## bare Ru(0001) versus 4H-SiC(0001), with one OH on each top Si atom, initial uptake of bis(ethylcyclopentadienyl)ruthenium after the inhibitor aniline (100 Pa; a full layer wherever it stays), precursor at 10 Pa
transition-state theory on r2SCAN+rVV10 (no better than guessing on published processes) results
remark: this method missed its lab check on sticking probabilities; first steps on ideal surfaces, not a film's selectivity; this approach missed its lab check on selectivity; uptake on Ru(0001) may be too high; uptake on hydroxylated SiC may be too high
log10 of the uptake rate on Ru(0001) over that on hydroxylated SiC at 150 °C: 31.0
log10 of the uptake rate on Ru(0001) over that on hydroxylated SiC at 250 °C: 26.3
log10 of the uptake rate on Ru(0001) over that on hydroxylated SiC at 350 °C: 23.0